Calculated properties

Calculations on triclinic Sc17Ir6VO36 (#1) with r2SCAN meta-GGA yield an incompressibility of 198 GPa.

Calculations on the (010) surface of Sm2O3 (C2/m) with G0W0@r²SCAN, with the vacuum from r²SCAN (remark: 4f levels left out) yield a quasiparticle ionisation energy (IE) from G_0W_0 of 5.89 eV and a depth of the G0W0 quasiparticle conduction band edge below the vacuum level of 0.01 eV.

With r2SCAN meta-GGA, we obtain for the (211) surface of SrPt2Zn4 (P42/mnm) an E_surf of 1.0 J/m2.

Calculations on the (211) surface of A15 Nb3Si (Pm-3n) with r2SCAN meta-GGA yield an E_surf of 2.1 J/m2.

Calculations on the (011) surface of MgW2O6 (Pmn21) with r²SCAN+U+rVV10 yield an E_surf of 1.2 J/m2.

With HSE06 hybrid DFT, we obtain for monoclinic Ca3Al2P4 (#15) a calculated band gap E_g of 1.9 eV.

Calculations on the (1 0 1) surface of orthorhombic HfCd7Sb16 (#23) with r²SCAN+rVV10 yield an E_surf of 0.5 J/m2.

With r2SCAN meta-GGA, we obtain for rhombohedral Zr2Mo2C3 (#166) an average volume per atom of 13 Å^3/atom.

Calculations on Sc3AlSi2 (Immm) with r2SCAN meta-GGA yield a Wulff shape elongation of 1.16, a flatness of the equilibrium crystal habit of 1.05, a Wulff-shape surface energy Σγ_hkl A_hkl/ΣA_hkl of 1.326 J/m2, a formation energy E_f of 5 nm NPs of -0.519 eV per atom and an equilibrium crystal shape (ECS) sphericity Ψ of 0.91.

With r2SCAN meta-GGA, we obtain for hexagonal BaSrCaIn6O12 (#174) an average volume per atom of 13 Å^3/atom.

Calculations on monoclinic BaW2O6 (#12) with HSE06 (on a learned potential's structures, which DFT didn't relax again where its forces were small, with any size correction from that potential's own relaxations, and in HSE06's lattice) yield a HSE06 diffusion barrier for interstitial copper along the most favourable path of 0.495 eV.

With r2SCAN meta-GGA, we obtain for YSc2N3 (C2/m) a formation energy from the elements of -2.1 eV per atom.